With SevenNet-l3i5 (machine-learned potential), we obtain for the Pt-Cd-Pb compound PtCdPb in P4/nmm an E_form of -0.20 eV per atom.
Calculations on the yttrium lutetium oxide YLu3O6 in R3 with LAK (remark: doubtful: it includes the strain energy of another functional's geometry) yield an E_form of -3.79 eV per atom.
With PET-OMAD-S (machine-learned potential), we obtain for the Mg-Ag-Au-Zn compound Mg5AgAuZn5 in Pm an E_form of -0.03 eV per atom.
Calculations on the lead tin sulfide Pb2SnS3 in P21/m with PBE yield an E_form of -0.51 eV per atom.